DFT results

HI on Cp-precovered Ru(0001) (1.9 Cp/nm²) (lateral cell area: 1.59 nm²) was studied in RPBE//rev-vdW-DF2 (remark: the same calculation in rev-vdW-DF2 missed its lab check on clean surfaces; an adsorbed state may be short-lived; the clean surface's cell may differ in width), where its weakening of adsorption relative to the clean surface (positive if weaker) equals 0.25 eV. Within rev-vdW-DF2, CH3CH2O adsorbed on Mo(110) precovered with 2.3 acac per nm² (1.75 nm² cell, acac: acetylacetonate) (remark: this method missed its lab check on clean surfaces; the layer has a lower arrangement that the search missed; the clean surface's cell may differ in width) is found to have a weakening of adsorption relative to the clean surface (positive if weaker) of 0.18 eV. CH2OH on the methylcyclopentadienyl-modified Rh(111) slab (initial MeCp surface density 1.9 per nm²) (lateral cell area: 1.57 nm²) was studied in rev-vdW-DF2 (remark: this method missed its lab check on clean surfaces; the clean surface's cell may differ in width), where its weakening of adsorption relative to the clean surface (positive if weaker) equals 0.13 eV.